Calculated properties

Calculations on AlN (F-43m) (+0.75% uniaxial strain along [111]) with SOGGA yield an energy relative to the unstrained cell of 0.723 meV/atom and a uniaxial stress, positive in tension of 3.090 GPa.
With DFT-HSE06, we obtain for Cu3Sn (P63/mmc) (+2% biaxial strain in the (0001) plane) (remark: doubtful) an energy relative to the unstrained cell of 6.668 meV/atom.